At the r2SCAN+rVV10 level, AlVO4 [Cmcm] shows an enthalpy of formation of -2.88 eV atom⁻¹.